* diamond cubic silicon, complex of substitutional tellurium and substitutional tellurium, ground-state structure at each charge state q: r2SCAN meta-GGA relaxation volume (charge +2, Fermi level at the valence band top) 27.0 Å³, relaxation volume (charge +2, Fermi level at the conduction band bottom) 21.3 Å³, slope of the formation energy with tensile biaxial strain in the (001) plane (charge +2, Fermi level at the valence band top) -207 meV/%, slope of the formation energy with tensile strain under uniaxial stress along [110] (charge +2, Fermi level at the valence band top, minimum over orientations) -121 meV/%, slope of the formation energy with tensile strain under uniaxial stress along [110] (charge +2, Fermi level at the valence band top, maximum over orientations) -73 meV/%
* 4H-silicon carbide (P6$_{3}$mc, hexagonal), complex of aluminum on the silicon site and interstitial fluorine, ground-state structure at each charge state q: HSE06 hybrid DFT (remark: the pair may not be bound; not checked against measurements) relaxation volume (charge -2, Fermi level at the valence band top) 12.6 Å³, relaxation volume (charge -2, Fermi level at the conduction band bottom) 11.8 Å³, slope of the formation energy with tensile biaxial strain in the (001) plane (charge -2, Fermi level at the valence band top) -250 meV/%, slope of the formation energy with tensile strain under uniaxial stress along [100] (charge -2, Fermi level at the valence band top, minimum over orientations) -104 meV/%, slope of the formation energy with tensile strain under uniaxial stress along [100] (charge -2, Fermi level at the valence band top, maximum over orientations) -97 meV/%
* monoclinic hafnium dioxide, complex of sulfur on the oxygen site and yttrium on the hafnium site, ground-state structure at each charge state q: DD-r2SCAN (remark: not checked against measurements) relaxation volume (charge -1, Fermi level at the valence band top) 9.5 Å³, relaxation volume (charge -1, Fermi level at the conduction band bottom) 8.3 Å³, slope of the formation energy with tensile biaxial strain in the (001) plane (charge -1, Fermi level at the valence band top) -442 meV/%, slope of the formation energy with tensile strain under uniaxial stress along [100] (charge -1, Fermi level at the valence band top) -83 meV/%
* HZO (HfZrO$_{4}$) (Pc, monoclinic), complex of nitrogen on the oxygen site and yttrium on the zirconium site, ordered alloy, lowest-energy configuration for each charge state: r2SCAN meta-GGA (remark: not checked against measurements) relaxation volume (charge +2, Fermi level at the valence band top) 11.8 Å³, relaxation volume (charge +2, Fermi level at the conduction band bottom) 16.0 Å³, slope of the formation energy with tensile biaxial strain in the (001) plane (charge +2, Fermi level at the valence band top) -240 meV/%, slope of the formation energy with tensile strain under uniaxial stress along [100] (charge +2, Fermi level at the valence band top) -43 meV/%
* alpha-aluminium oxide, complex of zinc on the aluminum site and interstitial copper, ground-state structure at each charge state q: HSE06 hybrid DFT (remark: not checked against measurements) relaxation volume (charge 0) 16.0 Å³, slope of the formation energy with tensile biaxial strain in the (001) plane (charge 0) -371 meV/%, slope of the formation energy with tensile strain under uniaxial stress along [100] (charge 0) -130 meV/%